Computed values

When the magnesium-phosphorus pair (Mg_Ga–P_N) in wurtzite gallium nitride (S = 1/2 center, net charge 0, symmetry ~C3v) is calculated with DD-PBE0 on HSE06 geometries, the total net spin on gallium atoms is 0.04 electrons, the total net spin on magnesium atoms is 0.05 electrons, the total net spin on nitrogen atoms is 0.38 electrons and the total net spin on phosphorus atoms is 0.53 electrons.

We ran DFT-HSE06 on the O interstitial near the SiO2/4H-SiC(11-20) interface (z = 0.8 Å into a-SiO2 (z = 0 at interface 1), nearest bonded atoms 2 Si at q = 0 and 2 Si at q = -2) (remark: one site in one model; a metastable level; includes a wider rearrangement of the stack; its rebonding leaves an atom further out short of a bond; the defect moves or rebonds away from this site; not converged with the cell's size; its depth differs with its charge; this method missed its lab check) and found that its thermodynamic transition level ε(-1/-2) relative to the 4H-SiC valence band maximum is 2.03 eV, its (-1/-2) level below EC of 4H-SiC is 1.11 eV, its thermodynamic transition level ε(-1/-2) relative to the valence band maximum of amorphous SiO2 is 4.42 eV and its conduction band minimum of amorphous SiO2 minus the (-1/-2) charge transition level is 3.05 eV.